{"formula": "GaTiFe2", "sg": "P4/mmm, no. 123", "xc": "r²SCAN", "energy of formation [eV per atom]": -0.20}
{"formula": "C15H15NO5", "sg": "P-1, no. 2", "xc": "r²SCAN+rVV10", "energy of formation [eV per atom]": -0.32}
{"formula": "IrRh2V3", "sg": "Cmmm, no. 65", "xc": "r²SCAN", "energy of formation [eV per atom]": -0.47}
{"formula": "MnPd4Al", "sg": "Cmmm", "xc": "r²SCAN", "energy of formation [eV per atom]": -0.61}
{"formula": "CuNdOSe", "sg": "P4/nmm, no. 129", "xc": "r²SCAN", "energy of formation [eV per atom]": -2.14}
{"formula": "Ta2CrMg2O8", "sg": "P-1, no. 2", "xc": "r²SCAN+U", "energy of formation [eV per atom]": -2.97}
{"formula": "AuK2H3", "sg": "C2/c, no. 15", "xc": "r²SCAN", "energy of formation [eV per atom]": -0.27}
{"formula": "La8CoRhIr2", "sg": "P2/m", "xc": "r²SCAN", "energy of formation [eV per atom]": -0.48}
{"formula": "ZnCu5Ni", "sg": "Cm, no. 8", "xc": "r²SCAN", "energy of formation [eV per atom]": -0.03}
{"formula": "Ga4IrRh3La2", "sg": "P-4m2, no. 115", "xc": "r²SCAN", "energy of formation [eV per atom]": -0.87}
{"formula": "Mn2SrSb2", "sg": "P-3m1, no. 164", "xc": "r²SCAN+rVV10", "energy of formation [eV per atom]": -0.66}
{"formula": "Cs3ScF6", "sg": "P4/mnc", "xc": "r²SCAN", "energy of formation [eV per atom]": -3.55}
{"formula": "ZnIr3Ti2", "sg": "P4/mmm, no. 123", "xc": "r²SCAN", "energy of formation [eV per atom]": -0.79}
{"formula": "Pd2Rh2La3Ge4", "sg": "Immm, no. 71", "xc": "r²SCAN", "energy of formation [eV per atom]": -1.02}
{"formula": "AlPt6Rh", "sg": "P4/mmm, no. 123", "xc": "r²SCAN", "energy of formation [eV per atom]": -0.34}
{"formula": "IrMgBi2O6", "sg": "P21/c, no. 14", "xc": "r²SCAN", "energy of formation [eV per atom]": -1.47}
{"formula": "RhSe4", "sg": "P21/c, no. 14", "xc": "r²SCAN+rVV10", "energy of formation [eV per atom]": -0.27}
{"formula": "Y2Mg3Ni2", "sg": "Cmmm", "xc": "r²SCAN", "energy of formation [eV per atom]": -0.25}
{"formula": "Mg6InBi5", "sg": "P-1", "xc": "r²SCAN+rVV10", "energy of formation [eV per atom]": -0.14}
{"formula": "Au4Cu2Ge", "sg": "Cmmm, no. 65", "xc": "r²SCAN", "energy of formation [eV per atom]": 0.06}
{"formula": "AuRh2Ti2", "sg": "P4/mbm, no. 127", "xc": "r²SCAN", "energy of formation [eV per atom]": -0.68}
{"formula": "CrNa4O4", "sg": "P-1, no. 2", "xc": "r²SCAN+U", "energy of formation [eV per atom]": -1.90}
{"formula": "Cr2Zn2O7", "sg": "Cm, no. 8", "xc": "r²SCAN+U", "energy of formation [eV per atom]": -1.74}
{"formula": "Sr4Rh3C5", "sg": "C2/m", "xc": "r²SCAN", "energy of formation [eV per atom]": -0.25}